Calculated properties

Q: What does HSE06-D3(BJ) on r2SCAN+rVV10 geometries give for atomic helium (one atom) on free-standing single-layer graphene with one V_C defect (remark: r2SCAN+rVV10 missed its lab check on the few such cases measured)?
A: The adsorption energy (in its physisorption well, negative if bound) is -0.019 eV.

Q: What does r2SCAN+rVV10 give for one H2 molecule on free-standing monolayer 1H-WSe2 with two Se vacancies, one in each face and as close as they can be (remark: r2SCAN+rVV10 missed its lab check on the few such cases measured; the molecule can also react with the sheet)?
A: The adsorption energy (in its physisorption well, negative if bound) is -0.076 eV.

Q: What does r2SCAN+rVV10 give for AlMe3 adsorbed on Si0.5Ge0.5(100)-(2×1), with one H on each dimer atom (coverage 0.82 per nm², intact) (remark: not checked against measurements; one random arrangement of the alloy; at best metastable, as a reacted form is lower in r2SCAN+rVV10)?
A: The adsorption energy (against half a free Al2Me6 molecule) is 0.01 eV.

Q: What does HSE06-D3(BJ) on r2SCAN+rVV10 geometries give for one H2 molecule on free-standing monolayer 1H-WS2 with one S vacancy in the upper face (remark: r2SCAN+rVV10 missed its lab check on the few such cases measured; the molecule can also react with the sheet)?
A: The adsorption energy (in its physisorption well on the upper side, negative if bound) is -0.104 eV.

Q: What does ωB97M-V//r2SCAN+rVV10 give for AlMe2Cl adsorbed on Si(111), with one CH3 on each top Si atom (coverage 0.87 per nm², intact) (remark: not checked against measurements)?
A: The adsorption energy (against half a free [AlMe2Cl]2 molecule) is 0.16 eV.

Task: estimate the rev-vdW-DF2 result for the carbon atom adsorbed on the Co/Si termination of CoSi(100) (1.3 C atoms/nm², most stable site) (remark: this method missed its lab check on pure metals; the clean slab may be magnetic).
Answer: adsorption energy (C taken from gaseous CH4 minus 2 H2, negative if exothermic) 2.56 eV

Q: What does RPBE-D3//r2SCAN+rVV10 give for AlMe3 adsorbed on hydroxylated wurtzite ZnO(10-10), with 3.0 terminal OH, 3.0 bridging OH and 3.0 H2O per nm² (coverage 0.75 per nm², intact) (remark: not checked against measurements; a bond of the surface opens)?
A: The adsorption energy (against half a free Al2Me6 molecule) is -1.06 eV.

Q: What does rev-vdW-DF2//r2SCAN+rVV10 give for BH3/fluorinated α-Al2O3(0001) (15.3 bridging F nm⁻²) (coverage 0.73 per nm², intact) (remark: not checked against measurements)?
A: The adsorption energy (against half a free B2H6 molecule) is 0.84 eV.

Q: What does r2SCAN+rVV10 in VASP give for AlMe3 on Cl-terminated Ge(100)-(2×1) with one Cl per dimer atom (coverage 0.78 per nm², intact) (remark: not checked against measurements; at best metastable, as a reacted form is lower in r2SCAN+rVV10)?
A: The adsorption energy (against half a free Al2Me6 molecule) is 0.17 eV.

Task: estimate the RPBE-D3//r2SCAN+rVV10 result for AlMe2Cl adsorbed on zinc-blende ZnS(110), with one H2S for each top Zn, a third of them split into SH and H (coverage 0.82 per nm², intact) (remark: not checked against measurements).
Answer: adsorption energy (against half a free [AlMe2Cl]2 molecule) -0.57 eV

Task: estimate the RPBE on rescaled rev-vdW-DF2 geometries result for the nitrogen atom adsorbed on the Ni/Si termination of NiSi(111) (axes b < a < c, 1.3 N atoms/nm², most stable site) (remark: the same calculation in rev-vdW-DF2 missed its lab check on pure metals).
Answer: adsorption energy (N taken from gaseous NH3 minus 3/2 H2, negative if exothermic) 0.49 eV

Q: What does RPBE-D3//r2SCAN+rVV10 give for AlCl3 adsorbed on α-cristobalite SiO2(101) with 4.9 single silanols per nm² (coverage 0.61 per nm², intact) (remark: the same calculation in r2SCAN+rVV10 missed its lab check)?
A: The adsorption energy (against half a free Al2Cl6 molecule) is -0.81 eV.

Task: estimate the r2SCAN+rVV10 result for AlCl3 adsorbed on GaN(0001) with NH2 on 3/4 of the top Ga atoms and NH3 on the remaining 1/4 (coverage 0.95 per nm², intact) (remark: not checked against measurements; the slab has an unscreened polarization field).
Answer: adsorption energy (against half a free Al2Cl6 molecule) -1.19 eV

Task: estimate the r2SCAN+rVV10 on rescaled rev-vdW-DF2 geometries result for O* on Cu(111) (2.0 O atoms/nm², most stable site) (remark: the same calculation in rev-vdW-DF2 missed its lab check on pure metals).
Answer: adsorption energy (O taken from gaseous H2O minus H2, negative if exothermic) 0.60 eV

Q: What does rev-vdW-DF2 give for the sulfur atom adsorbed on the Al/Ni termination of NiAl(110) (1.4 S atoms/nm², most stable site) (remark: this method missed its lab check on pure metals)?
A: The adsorption energy (S taken from gaseous H2S minus H2, negative if exothermic) is -1.72 eV.

Task: estimate the rev-vdW-DF2 on r2SCAN+rVV10 geometries result for one Kr atom on free-standing graphene with a six-atom hole (one ring) whose 6 rim atoms are replaced by O (remark: r2SCAN+rVV10 missed its lab check on the few such cases measured).
Answer: adsorption energy (in its physisorption well, negative if bound) -0.140 eV